DFT results

N dangling bond (backed by three Ga) with added H near the interface of Al2SiO5 on GaN(0001), interface 2 (Al2SiO5 on N-polar GaN(000-1)), 1.3 Å into the GaN by r²SCAN (remark: one site in one model; a lower structure may be missing; not checked against measurements) → binding energy (positive if bound) relative to a free H atom (charge 0 before and after) 4.79 eV, binding energy (positive if bound) relative to a free H atom (Fermi level at the VBM of GaN) 4.79 eV, binding energy (positive if bound) relative to a free H atom (Fermi level at mid-gap of GaN) 4.43 eV, binding energy (positive if bound) relative to a free H atom (Fermi level at the CBM of GaN) 3.25 eV
O dangling bond (back-bonded to two Hf atoms) with added H near the amorphous HfO2/monolayer WSe2 interface, 1.4 Å into the a-HfO2 from interface 2 by HISS (remark: one site in one model; a lower structure may be missing; not checked against measurements) → binding energy (positive if bound) relative to a free H atom (charge 0 before and after) 5.48 eV, binding energy (positive if bound) relative to a free H atom (Fermi level at the VBM of monolayer WSe2) 4.30 eV, binding energy (positive if bound) relative to a free H atom (Fermi level at mid-gap of monolayer WSe2) 3.39 eV, binding energy (positive if bound) relative to a free H atom (Fermi level at the CBM of monolayer WSe2) 2.48 eV
W_In + H near the interface of amorphous HfO2 on amorphous In3GaZn2O8, 3.0 Å into the a-In3GaZn2O8 from interface 1 by HSE06 (remark: one site in one model; the passivant doesn't stay bonded at the defect; not checked against measurements) → binding energy (positive if bound) relative to a free H atom (charge +3 before and after) 2.56 eV, binding energy (positive if bound) relative to a free H atom (Fermi level at the VBM of amorphous In3GaZn2O8) 4.82 eV, binding energy (positive if bound) relative to a free H atom (Fermi level at mid-gap of amorphous In3GaZn2O8) 3.69 eV, binding energy (positive if bound) relative to a free H atom (Fermi level at the CBM of amorphous In3GaZn2O8) 2.29 eV
regular Si-Si bond with added H near the interface of nitrided SiO2 on Si(001), z = 1.2 Å into Si, with z = 0 at interface 1 by HISS (remark: one site in one model; the defect moves or rebonds away from this site; not checked against measurements) → binding energy (positive if bound) relative to a free H atom (charge 0 before and after) 1.52 eV
Si on Ga's site with added H near the interface of amorphous HfO2 on amorphous InGaZnO4, 2.8 Å into the amorphous InGaZnO4 from interface 1 by HSE06 (remark: one site in one model; includes a wider rearrangement of the stack; not checked against measurements) → binding energy (positive if bound) relative to a free H atom (Fermi level at the VBM of amorphous InGaZnO4) 5.58 eV, binding energy (positive if bound) relative to a free H atom (Fermi level at mid-gap of amorphous InGaZnO4) 4.27 eV, binding energy (positive if bound) relative to a free H atom (Fermi level at the CBM of amorphous InGaZnO4) 2.96 eV
amorphous Al2O3/bixbyite In2O3(001) heterostructure containing a near-interface Ti_In center with extra H, 3.7 Å away from interface 1, within the bixbyite In2O3 by HISS (remark: one site in one model; not checked against measurements) → binding energy (positive if bound) relative to a free H atom (charge +1 before and after) 2.14 eV, binding energy (positive if bound) relative to a free H atom (Fermi level at the VBM of bixbyite In2O3) 5.22 eV, binding energy (positive if bound) relative to a free H atom (Fermi level at mid-gap of bixbyite In2O3) 3.45 eV, binding energy (positive if bound) relative to a free H atom (Fermi level at the CBM of bixbyite In2O3) 2.14 eV
O dangling bond (backed by three Hf) with added H near the interface of amorphous HfO2 on monolayer MoS2, 2.0 Å into the a-HfO2 from interface 1 by HISS (remark: one site in one model; a lower structure may be missing; not checked against measurements) → binding energy (positive if bound) relative to a free H atom (Fermi level at mid-gap of monolayer MoS2) 4.06 eV, binding energy (positive if bound) relative to a free H atom (Fermi level at the CBM of monolayer MoS2) 2.99 eV
Si dangling bond (backed by two N and one O) with added H near the interface of Si4O5N2 on Si(001), 4.1 Å into the a-Si4O5N2 from interface 1 by r²SCAN (remark: one site in one model; a lower structure may be missing; not checked against measurements) → binding energy (positive if bound) relative to a free H atom (charge 0 before and after) 2.96 eV, binding energy (positive if bound) relative to a free H atom (Fermi level at the VBM of Si) 2.96 eV, binding energy (positive if bound) relative to a free H atom (Fermi level at mid-gap of Si) 2.96 eV, binding energy (positive if bound) relative to a free H atom (Fermi level at the CBM of Si) 2.96 eV
oxygen-vacancy–hydrogen complex near the interface of an amorphous Al2O3 film on amorphous InGa3Zn2O8, 1.2 Å into the a-Al2O3 from interface 1 by HISS (remark: one site in one model; a nearby site is lower; a lower state of another sort isn't counted; includes a wider rearrangement of the stack; a lower structure may be missing; the passivant doesn't stay bonded at the defect; its depth differs with its charge; not checked against measurements) → binding energy (positive if bound) relative to a free H atom (Fermi level at the VBM of amorphous InGa3Zn2O8) 6.12 eV, binding energy (positive if bound) relative to a free H atom (Fermi level at mid-gap of amorphous InGa3Zn2O8) 4.22 eV
(N_O + H) near the a-SiO2/a-InGaZnO4 interface (model 2), 1.5 Å into the a-InGaZnO4 from interface 1 by HISS (remark: one site in one model; not checked against measurements) → binding energy (positive if bound) relative to a free H atom (charge 0 before and after) 4.66 eV, binding energy (positive if bound) relative to a free H atom (Fermi level at the CBM of amorphous InGaZnO4) 4.66 eV
a Ge dangling bond (backed by three Ge) with added H near the interface of Al2O3 on Ge(001), 0.5 Å into the Ge from interface 2, the lower (001) face of Ge against Al2O3 by HISS (remark: one site in one model; a lower structure may be missing; not checked against measurements) → binding energy (positive if bound) relative to a free H atom (charge 0 before and after) 3.10 eV, binding energy (positive if bound) relative to a free H atom (Fermi level at the VBM of Ge) 3.10 eV, binding energy (positive if bound) relative to a free H atom (Fermi level at mid-gap of Ge) 3.00 eV, binding energy (positive if bound) relative to a free H atom (Fermi level at the CBM of Ge) 2.53 eV
oxygen-vacancy–hydrogen complex near the interface of an amorphous Al2O3 film on amorphous In3GaZn2O8, 0.4 Å into the a-Al2O3 from interface 2 by r²SCAN (remark: one site in one model; a nearby site is lower; a lower state of another sort isn't counted; includes a wider rearrangement of the stack; a lower structure may be missing; the passivant doesn't stay bonded at the defect; its depth differs with its charge; not checked against measurements) → binding energy (positive if bound) relative to a free H atom (Fermi level at the VBM of amorphous In3GaZn2O8) 3.70 eV, binding energy (positive if bound) relative to a free H atom (Fermi level at mid-gap of amorphous In3GaZn2O8) 3.11 eV, binding energy (positive if bound) relative to a free H atom (Fermi level at the CBM of amorphous In3GaZn2O8) 2.52 eV